DFT results

Formula & Symmetry & Theory & Calculated band gap [eV] \\
\hline
CsOsP$_{2}$Rh & I$\bar{4}$m2, tetragonal & DFT-HSE06 & 0.00 \\
CaCl$_{6}$MgMn & P4$_{2}$nm, tetragonal & DFT-HSE06 & 5.67 \\
BaGa$_{2}$O$_{4}$ & Ama2, orthorhombic & GW (G₀W₀@r2SCAN) & 5.67 \\
BaLaPtTe$_{3}$ & Cmcm, orthorhombic & DFT-HSE06 & 0.00 \\
Na$_{3}$S$_{6}$UY$_{2}$ & C2/m, monoclinic & DFT-HSE06 & 1.19 \\
AgCo$_{2}$Y$_{5}$ & I4/mcm, tetragonal & DFT-r2SCAN & 0.00 \\
CaCeP$_{2}$Pd$_{2}$ & P$\bar{3}$m1, trigonal & DFT-r2SCAN & 0.00 \\
Ca2LaIn3 & Cmmm & DFT-r2SCAN & 0.00 \\